formula  space group  case  functional  calculated largest eigenvalue gap in the neighborhood of the Fermi level [eV]  calculated E_LUMO − E_HOMO [eV]
Ga4AlPAs4  Cm  Sb substituting for As (site 3 of 4), 1 in 12  HSE06@PBE  1.032  1.032
Sc2InAl2N5  R-3m  Cd substituting for Al, 1 in 8  DFT (PBE)  0.649  0.000
ScZnInO4  R3m  neutral Sc vacancy, 28-atom cell  DFT (LDA)  1.794  0.000
ordered In₀.₂₅Al₀.₇₅N  P3m1  neutral antisite aluminum on the indium sublattice, 32-atom supercell  PBE0  3.788  3.788